HSE06 gives Na on In's site in zinc-blende InP (F-43m) (charge -1, spin 1/2, about C3v symmetry, nucleus: In with 4 P at 2.55 to 2.57 Å, 2.56 Å from the atom with the most spin, mean of 3 alike) (remark: the isotropic part lacks core polarization) a principal ¹¹⁵In hyperfine value (smallest in size) of -98.9 MHz, a principal ¹¹⁵In hyperfine value (middle in size) of -102 MHz and a principal ¹¹⁵In hyperfine value (largest in size) of -109 MHz.

HSE06 gives Ga on In's site next to Zn on In's site in bixbyite In2O3 (Ia-3) (charge 0, spin 1/2, on the In site with 6 O at a mean 2.18 Å and the In site with 6 O at a mean 2.19 Å, about C1 symmetry, nucleus: In with 6 O at 2.13 to 2.21 Å, 2.21 Å from the atom with the most spin) (remark: a lower, rearranged state exists; the isotropic part lacks core polarization) a principal ¹¹⁵In hyperfine value (smallest in size) of -99.9 MHz, a principal ¹¹⁵In hyperfine value (middle in size) of -102 MHz and a principal ¹¹⁵In hyperfine value (largest in size) of -110 MHz.